Simulation summary

When a (110)-oriented orthorhombic LiCuMnO<sub>4</sub> surface (Imma, No. 74) is calculated with RPBE (remark: on (110), N next to Mn, H to Mn and O), the RPBE energy barrier for dissociative chemisorption of NH<sub>3</sub>(g) is 0.08 eV, the dissociation barrier of adsorbed NH<sub>3</sub> (RPBE) is 0.70 eV and the DFT-RPBE transition state energy for dissociative chemisorption of NH<sub>3</sub> is 0.079 eV.

When rhombohedral BiAsSe<sub>3</sub> (R3m, No. 160) is calculated with rev-vdW-DF2, the magnetic moment per atom is 0.0 Bohr magnetons per atom.

We ran r2SCAN on orthorhombic LaSc<sub>2</sub>O<sub>4</sub> (Cmcm, No. 63) and found that its density ρ is 5.46 g/cm3, its signed distance to the hull of all other phases (positive above) is 71 meV/atom, its E<sub>coh</sub> per atom is 6.93 eV atom⁻¹ and its DOS at the Fermi level is 0.20 per eV per atom.

When orthorhombic CdIn<sub>2</sub>Br<sub>4</sub> (Pbam, No. 55) is calculated with HSEsol, the magnetic moment per atom is 0.0 Bohr magnetons per atom.

When Ag2InGaTe2Se2 (C2) is calculated with r2SCAN+rVV10, the bulk modulus K is 50 GPa.

We ran LDA on orthorhombic InZr<sub>6</sub>N<sub>4</sub> (Cmcm, No. 63) and found that its heat of formation is -1.6 eV atom⁻¹.

When the (11-23) surface of Ti9C2N4 (P-3c1) is calculated with PBEsol, the surface formation energy is 2.5 J/m^2.

We ran r2SCAN on the (02-1) facet of triclinic Ag<sub>9</sub>Ge<sub>2</sub>O<sub>8</sub>(NO<sub>3</sub>) (P1, No. 1) and found that its surface formation energy is 0.5 J/m^2.

When hexagonal PtZnGa (P6<sub>3</sub>/mmc, No. 194) is calculated with r2SCAN, the atomic volume is 15 Å³ per atom.

We ran r2SCAN, with a core hole on orthorhombic perovskite SrZrO<sub>3</sub> (Pnma, No. 62) (element: Sr) and found that its mean Sr 3d5/2 BE (with core hole) is 130.99 eV and its site-to-site spread in Sr 3d5/2 binding energy (max − min) is 0.00 eV.

When a (110)-oriented cubic CsInF<sub>3</sub> surface (Fm-3m, No. 225) is calculated with r2SCAN, the surface formation energy is 0.2 J/m^2.

We ran HSE06 on NaLi2BO3 (Pmmn) and found that its calculated E<sub>g</sub> (direct) is 6.39 eV.

We ran r2SCAN on orthorhombic ZnTi<sub>6</sub>N<sub>4</sub> (Cmcm, No. 63) and found that its shear modulus is 128 GPa and its elastic modulus (E) is 320 GPa.

When the (110) surface of MgTiGa2 (P4/mmm) is calculated with r2SCAN, the surface formation energy is 1.3 J/m^2.

We ran vdW-DF3-opt2 on hexagonal InS (P6<sub>3</sub>/mmc, No. 194) and found that its magnetic moment per atom is 0.0 Bohr magnetons per atom.

When monoclinic Ag<sub>3</sub>Ni<sub>3</sub>TeO<sub>8</sub> (C2/m, No. 12) is calculated with r2SCAN, the shear modulus is 28 GPa and the elastic modulus (E) is 78 GPa.